HSE run on FePd7Be8 (Pm-3m) finished: bulk modulus in HSE06 = 188 GPa, shear modulus in HSE06 = 102 GPa, Young's modulus in HSE06 = 259 GPa
HSE run on cubic sodium hexafluorophosphate (No. 225) finished: bulk modulus in HSE06 = 23 GPa, shear modulus in HSE06 = 10 GPa, Young's modulus in HSE06 = 26 GPa
HSE06+D3 run on Cd5InSb2As3 (Cc) finished: bulk modulus in HSE06 = 64 GPa, shear modulus in HSE06 = 28 GPa, Young's modulus in HSE06 = 74 GPa, ratio of bulk to shear modulus = 2.27, shear modulus of the softest plane and direction = 24.4 GPa